Calculations on a neutral O vacancy (site 2 of 4) in GeSiO4 (P21) (24-atom cell, from the pure elements) with PBEsol yield a formation energy E_f of 3.0 eV.
With PBEsol, we obtain for the neutral O(i) defect in HfTiTe4 (P-3m1) (24-atom cell, from the pure elements) (remark: doubtful: it includes the strain energy of another functional's geometry) a formation energy E_f of -2.2 eV.